We ran GW (G0W0@PBE) on Ge2Bi2Te5 (space group Cm, no. 8) and found that its calculated band-gap energy is 0.43 eV.